Simulation summary

* gas-phase abstraction Ti(N(CH3)2)2Cl2 + H → Ti(CH3NCH2)(N(CH3)2)Cl2 + H2: PW6B95-D3(BJ)//ωB97X-D3(BJ) (remark: the same calculation in ωB97M-V missed its lab check on transition metals' reaction enthalpies) ΔH$_{r}$(T = 298 K) -114.3 kJ mol⁻¹
* metathesis reaction TaHF$_{4}$ + SiH$_{4}$ → TaH$_{2}$F$_{3}$ + SiH$_{3}$F in the gas phase: CCSD(T)//ωB97X-D3(BJ) (remark: not checked against measurements) ΔH$_{r}$(T = 298 K) 62.6 kJ mol⁻¹
* gas-phase protolytic ligand exchange between YCl$_{3}$ and (CH$_{3}$)$_{3}$CNH$_{2}$ forming Y((CH$_{3}$)$_{3}$CNH)Cl$_{2}$ and HCl: PBE0-D3(BJ)//ωB97X-D3(BJ) (remark: the same calculation in ωB97M-V missed its lab check on transition metals' reaction enthalpies) ΔH$_{r}$(T = 298 K) 110.0 kJ mol⁻¹
* reaction of VCl$_{4}$ with HCOOH to form V(HCOO)Cl$_{3}$ and HCl in the gas phase: CCSD(T)//ωB97X-D3(BJ) (remark: the same calculation in ωB97M-V missed its lab check on transition metals' reaction enthalpies) ΔH$_{r}$(T = 298 K) 15.3 kJ mol⁻¹
* the gas-phase ligand exchange CrO2Cl2 + SiH2I2 → CrO2ClI + SiH2ClI: PBE0-D3(BJ)//ωB97X-D3(BJ) (remark: not checked against measurements) ΔH$_{r}$(T = 298 K) -23.6 kJ mol⁻¹
* reaction of SiCl(CH$_{3}$)$_{3}$ with HBr to form SiBrCl(CH$_{3}$)$_{2}$ and CH$_{4}$ in the gas phase: r²SCAN-D4//ωB97X-D3(BJ) ΔH$_{r}$(T = 298 K) -97.2 kJ mol⁻¹
* the gas-phase protolysis WO(CH3O)2Cl2 + CH3OH → WO(CH3O)3Cl + HCl: r²SCAN-D4//ωB97X-D3(BJ) (remark: the same calculation in ωB97M-V missed its lab check on transition metals' reaction enthalpies) ΔH$_{r}$(T = 298 K) 9.7 kJ mol⁻¹
* metathesis reaction TaH$_{2}$(CH$_{3}$O)$_{3}$ + BH$_{3}$ → TaH$_{3}$(CH$_{3}$O)$_{2}$ + BH$_{2}$OCH$_{3}$ in the gas phase: PBE0-D3(BJ)//ωB97X-D3(BJ) (remark: not checked against measurements) ΔH$_{r}$(T = 298 K) -15.0 kJ mol⁻¹
* gas-phase reaction Mo(CO)5 + Si(OH)(CH3)(OSiH3)2 → MoH(OSi(CH3)(OSiH3)2)(CO)5, second reactant: a molecular model of a silanol beside a methyl; surface modeled: a low-k organosilicate: PBE0-D3(BJ)//ωB97X-D3(BJ) (remark: not checked against measurements; the path may end in a higher isomer of the product) ΔH$_{r}$(T = 298 K) -6.1 kJ mol⁻¹
* the gas-phase abstraction Ti(CH3CH(CH3)O)4 + H → Ti(CH3CH(CH3)O)3(CH3C(CH3)O) + H2: ωB97M-V//ωB97X-D3(BJ) (remark: this method missed its lab check on transition metals' reaction enthalpies) ΔH$_{r}$(T = 298 K) -55.5 kJ mol⁻¹, reaction free energy ΔG at 100 °C and 1 bar -65.6 kJ mol⁻¹, reaction free energy ΔG at 200 °C and 1 bar -68.8 kJ mol⁻¹, reaction free energy ΔG at 300 °C and 1 bar -72.2 kJ mol⁻¹, reaction free energy ΔG at 400 °C and 1 bar -75.7 kJ mol⁻¹
* gas-phase abstraction Ni(Me-amd)2 + CH3 → Ni(CH3NC(CH2)NCH3)(Me-amd) + CH4, Me-amd: N,N'-dimethylacetamidinate: PBE0-D3(BJ)//ωB97X-D3(BJ) (remark: the same calculation in ωB97M-V missed its lab check on transition metals' reaction enthalpies) ΔH$_{r}$(T = 298 K) -39.5 kJ mol⁻¹
* gas-phase reaction CHCCHCCO → CHCCCCO + H: rev-vdW-DF2//PBE0-D3(BJ) ΔH$_{r}$(T = 298 K) 320.3 kJ mol⁻¹